half-Heusler NiSbSc, selenium at the antimony position, in the growth limit that most favours this defect
functional: r2SCAN with HSE06 band edges
E_form at the VBM (q = +1): 1.02 eV
E_form at the VBM (q = 0): 1.38 eV